At the BEEF-vdW level, SnGeSe4 in C2/m, No. 12 (-0.75% biaxial strain in the (100) plane) (remark: without LO-TO splitting) shows a highest Γ-point phonon frequency of 263 cm-1.